Computed values

Calculations on monoclinic LaCs3P2S8 in P2_1 with r²SCAN+rVV10 yield an E_above_hull of 0.0 meV atom⁻¹, a cohesive energy Ec of 4.07 eV per atom and a D_calc of 3.50 g cm⁻³.